First-principles data

r²SCANh predicts that perrierite-type Sr₄Ti₅Si₄O₂₂ [C2/m] has a calculated Eg^dir of 3.33 eV, a calculated E_gap with SO coupling of 3.33 eV, a theoretical density of 4.14 g/cm^3 and an energy relative to competing phases of -8 meV per atom.
HSE06 gives Er₂CuGe₄O₁₂ [P1̄] (remark: 4f levels left out) a calculated Eg of 4.44 eV.